AuCuSn₈ [C222, No. 21] by SevenNet-l3i5 (machine-learned potential) => atomic volume 25.5 Å³/atom
TaGe [F-43m] by PET-MAD-S 1.6 (machine-learned potential) => atomic volume 24.5 Å³/atom